Computed values

* Mo5C2 (space group C2/c): r2SCAN bulk modulus B 298 GPa